Computed values

Within r²SCAN, nitrogen replacing carbon neighboring a nitrogen interstitial in 4H-carborundum (4H polytype, charge 0, Cs symmetry, local vibrational mode: the 4th highest of 5, in a phonon gap) (remark: its lab check passed, but had no case like this) is found to have a change in harmonic vibrational wavenumber upon ¹⁵N labeling of both ¹⁴N atoms in the defect of -6.4 cm-1.

Within r²SCAN, N on Si's site next to interstitial C in diamond cubic Si (Fd-3m) (charge -1, C1 symmetry, local vibrational mode: the highest of 5) is found to have an isotopic shift in harmonic frequency on replacing the defect's ¹⁴N with ¹⁵N of -22.0 cm-1.

N on O's site next to Sn on Hf's site in monoclinic HfO2 (P21/c) (charge +4, at a 3-fold site of O, C1 symmetry, local vibrational mode: the 2nd highest of 2, an asymmetric O-N-O stretch) was studied in r²SCAN (remark: its lab check passed, but had no case like this), where its isotopic shift in harmonic frequency on replacing the defect's ¹⁴N with ¹⁵N equals -17.4 cm-1 and its harmonic wavenumber shift Δν for ¹⁸O-for-¹⁶O substitution at one oxygen atom 1.38 Å from the defect's nitrogen equals -13.3 cm-1.

Silicon replacing gallium neighboring interstitial nitrogen in alpha-gallium mononitride (charge 0, Cs symmetry, local vibrational mode: the 2nd highest of 11) was studied in r²SCAN, where its isotopic shift in harmonic frequency on replacing the defect's ¹⁴N with ¹⁵N equals -19.3 cm-1, its change in harmonic wavenumber when the defect's silicon-28 atom is replaced by silicon-30 equals -3.7 cm-1 and its harmonic mode shift Δν on ¹⁵N labelling of one ¹⁴N site 1.45 Å away from the defect N equals -7.5 cm-1.

Within r²SCAN, boron replacing silicon neighboring a sodium interstitial in alpha-quartz silicon(IV) oxide (P3_221, #154) (charge 0, C1 symmetry, local vibrational mode: the 2nd highest of 3, in a phonon gap) (remark: its lab check passed, but had no case like this) is found to have an isotopic shift Δν in the harmonic approximation (¹⁰B relative to ¹¹B at the B atom of the defect) of 18.1 cm-1.